Simulation summary

compound & functional & remark & result \\
\hline
amorphous AlN$_{0.14}$O$_{1.29}$/GaN heterojunction & r2SCAN with hybrid band edges & a learned potential made the glass; this method failed a lab check: barrier for electrons & electron injection barrier 2.302 eV \\
InAs(100) with a PtSn$_4$ overlayer & r2SCAN with HSE06 band edges & this method failed its lab check & barrier height Φ$_{Bn}$ -0.32 eV; barrier height Φ$_{Bp}$ 0.57 eV \\
amorphous Al0.5Ca0.5O0.91N0.23 on Si3Ge & r2SCAN with hybrid band edges & a learned potential made the glass; this method failed its lab check & electron injection barrier 1.455 eV; hole injection barrier 1.947 eV \\
H-terminated diamond(110) with a W overlayer & r2SCAN with HSE06 band edges & this method failed its lab check & barrier height Φ$_{Bn}$ 4.89 eV; barrier height Φ$_{Bp}$ 0.40 eV \\
In$_2$AsP(001) with a NbAl$_3$ overlayer & r2SCAN with HSE06 band edges & this method failed its lab check & barrier height Φ$_{Bn}$ -0.10 eV; barrier height Φ$_{Bp}$ 0.86 eV \\
diamond(111) with a Nb$_3$Pb overlayer & r2SCAN with HSE06 band edges & this method failed its lab check & barrier height Φ$_{Bn}$ 3.96 eV; barrier height Φ$_{Bp}$ 1.34 eV \\
YB2 on ZnSe(110) & r2SCAN with HSE06 band edges & this method failed its lab check & barrier height Φ$_{Bn}$ 0.61 eV; barrier height Φ$_{Bp}$ 1.68 eV \\
InAlAs$_2$(110) with a V$_3$Rh overlayer & r2SCAN with HSE06 band edges & this method failed its lab check & barrier height Φ$_{Bn}$ 0.51 eV; barrier height Φ$_{Bp}$ 0.85 eV \\